CaThF6 (space group Fm-3m, No. 225); HISS; lowest optical phonon frequency at Γ (imaginary shown as negative): 33.42 cm-1
Ta2VB4 (space group Immm, No. 71); PBEsol; lowest optical phonon frequency at Γ (imaginary shown as negative): 156.7 cm-1; dimensionless electron–phonon coupling λel-ph: 0.352; mean free path le of conduction electrons at 300 K: 8.719 nm
LaRh2Si2N (space group I4/mmm), +3% biaxial strain in the (100) plane; PET-OMAD-S (machine-learned potential); lowest optical phonon frequency at Γ (imaginary shown as negative): 69.80 cm-1
GaSeCl (space group P21/m); LDA; lowest optical phonon frequency at Γ (imaginary shown as negative): 59.37 cm-1
Cd2Zn3Se4Te (space group R3m, No. 160), with the lattice vectors of Mg2Zn3Se4Te; r²SCAN; lowest optical phonon frequency at Γ (imaginary shown as negative): 17.82 cm-1
Sr4MgCdP2As2 (space group Pm, No. 6); SevenNet-l3i5 (machine-learned potential); lowest optical phonon frequency at Γ (imaginary shown as negative): 55.96 cm-1
MoPtAl2 (space group P4/mmm, No. 123), -1% biaxial strain parallel to (001); HSEsol+SOC; lowest optical phonon frequency at Γ (imaginary shown as negative): 107.8 cm-1
In2SeI4 (space group I4/mmm, No. 139); LDA; lowest optical phonon frequency at Γ (imaginary shown as negative): 29.47 cm-1
Sc2GeSb2Te7 (space group P-3m1, No. 164); LDA; lowest optical phonon frequency at Γ (imaginary shown as negative): 15.66 cm-1
Zn5S4Te (space group P3m1), -2% uniaxial strain along [1-100]; PET-OMAD-S (machine-learned potential); lowest optical phonon frequency at Γ (imaginary shown as negative): 21.69 cm-1
CaPtCuSi2 (space group I-4m2, No. 119); r²SCAN; lowest optical phonon frequency at Γ (imaginary shown as negative): 95.90 cm-1
FeB2 (space group Pmmn, No. 59); PET-OMat-S (machine-learned potential); lowest optical phonon frequency at Γ (imaginary shown as negative): 235.9 cm-1